Calculated properties

formula; symmetry; theory; result
Br3H2I2In; P1, no. 1; r2SCAN+D3(BJ); mean Br NN distance 2.176 Å
SSeZn2; P3m1, no. 156; r2SCAN; "ρ 4.752 g cm⁻³; average distance from each atom to its closest neighbor 2.364 Å; unit-cell parameter a 3.901 Å; lattice parameter c 6.412 Å; min. NN distance for Zn 2.333 Å"
CuMgSe4Zn2; I-42m, no. 121; HSE06; calculated energy gap 0.00 eV
BeHg3Mg2Te6; P3m1, no. 156; PBEsol; lowest q = 0 optical phonon frequency ν_opt (minus sign if imaginary) 16.07 cm^-1